carobbiite (potassium fluoride); r2SCAN; mean on site force constant (K) 51 N/m; mean on site force constant (F) 44 N/m
CaMoO5Si (C2/c); r2SCAN+U; mean on site force constant (Ca) 108 N/m; mean on site force constant (Mo) 466 N/m; mean on site force constant (Si) 693 N/m; mean on site force constant (O) 264 N/m
F5NiSb (P-1); r2SCAN+U; mean on site force constant (Ni) 230 N/m; mean on site force constant (Sb) 281 N/m; mean on site force constant (F) 115 N/m
FeO8P2Zn (P21/m); r2SCAN+U; mean on site force constant (Zn) 155 N/m; mean on site force constant (Fe) 225 N/m; mean on site force constant (P) 806 N/m; mean on site force constant (O) 311 N/m